formula	space group	system	method	nearest-neighbor Bi-Te distance (charge state 0) [Å]	Bi off-site displacement, q = 0 [Å]	nearest-neighbor Bi-Te distance (charge state -1) [Å]	Bi off-site displacement, q = -1 [Å]
Mg3CdTe4	P-43m	Bi on Mg's site, an ordered alloy	HSE06	3.01	0.78	3.03	1.06